RbKPtSe2 in Imm2 by HSE → calculated Eg^dir 2.66 eV, calculated band gap including spin-orbit coupling 2.02 eV, calculated minimum direct band gap with spin-orbit coupling 2.54 eV
RhNiFeNb in Pmmm by r²SCAN → Vzz(Ni) -1.37 ×10²¹ V/m², nickel electric field gradient (EFG) asymmetry parameter 0.29, magnitude of the Ni quadrupole coupling constant 5.38 MHz, position of the highest-frequency peak in the nickel NQR spectrum 2.73 MHz, Vzz(Rh) -4.49 ×10²¹ V/m², rhodium electric field gradient (EFG) asymmetry parameter 0.56
AlCu₃Ca₂Ge₄ in P4̄m2 by r²SCAN → distance between the nearest copper and germanium atoms 2.39 Å, distance between the nearest aluminum and germanium atoms 2.55 Å, distance between the nearest calcium and copper atoms 3.09 Å
Sc3Pt2Sn3 in P-62m by r²SCAN → L* value 79, a* 1, b* 2, chroma C* 3
ZnAu₈ in Immm by r²SCAN → average Bader charge of Au -0.09 e, average Bader charge of Zn 0.73 e
AgErCaTe₃ in P2₁/m by r²SCAN+rVV10 → energy separation between the two highest valence bands 0.10 eV
Ba3Mn2ScO9 in P63/mmc by r²SCAN+U → plasma energy 0.87 eV, Fermi-surface rms average of vF 1.04 ×10⁵ m/s, λ × ρ0 72.8 ×10⁻¹⁶ Ω m², minimum unscreened plasma frequency 0.86 eV, plasma frequency along the direction where it is highest 0.88 eV, ρλ product along the best axis 72.6 ×10⁻¹⁶ Ω m²
PuNa₃Cl₈ in P2 by r²SCAN+rVV10 → conduction-band density-of-states effective mass 17 m_0, CB effective density of states at room temperature 1.8e+21 per cm³, energy distance to the next-lowest conduction band with the same spin orientation 0.35 eV, mh 18 m_0, mdh* 10 m_0, effective density of states in the valence band at room temperature 8e+20 per cm³